Simulation summary

HSE06//r2SCAN+rVV10 predicts that the reaction HI(g) → I(surface) + 1/2 H2(g) on Ge(100)-p(2×2) + 3.1 I/nm², adsorbed on the bare buckled-dimer surface (simulation cell with a 1.28 nm² cross-section parallel to the surface) (remark: r2SCAN+rVV10 missed its lab check on metals) has a mean energy of reaction for building up this coverage from zero of -1.38 eV.